When K2PbGe2Se4 (space group C2/m) is calculated with HSE06 hybrid DFT, the ρ is 4.807 g/cm3, the mean nearest-neighbour distance is 2.755 Å, the lattice constant a is 17.18 Å, the unit cell dimension b is 3.992 Å, the lattice parameter c is 8.516 Å and the angle between the a and c axes of the conventional cell is 118.0 deg.